DFT results

- CSe2 (#136), at a pressure of 4 GPa: SOGGA mean electron mass 0.56 electron masses
- RuIrO4 (Pmn21), -1.2% biaxial strain in the (001) plane: LDA volume 10 Å³ per atom
- MgPb3Se2Te2 (#65): LDA (remark: doubtful: the gap is so narrow that the bands may be inverted) mean electron mass 0.13 electron masses
- NbAu2 (P6/mmm): PBEsol energy of formation -0.2 eV per atom
- rock-salt TaC (Fm-3m): WC bulk modulus 344 GPa [experiment: bulk modulus = 330 GPa]
- face-centered cubic Ar, at a pressure of 6 GPa: HSE06+D3 lattice constant a 4.654 Å, density 2.632 g/cm³, mean distance to the nearest neighbour 3.291 Å, shortest distance from Ar to its first shell of neighbours 3.291 Å, longest distance from Ar to its first shell of neighbours 3.291 Å, change in volume -40.74 % [experiment: Ar (fcc, Fm-3m) at ambient pressure: a = 5.31 Å (4 K), density = 1.623 g/cm³ (at triple point)]
- Co3PtNi2 (#156): LDA volume 11 Å³ per atom
- NaGaTe2 (#115), (001)-plane biaxial strain: -0.5%: PBE0 computed band gap 1.8 eV